DFT results

Task: estimate the SevenNet-l3i5 (machine-learned potential) result for Cl substituting for O (site 1 of 6) in monoclinic BaIrO3 [C2/m] (1 in 18).
Answer: substitution energy E_sub 1.78 eV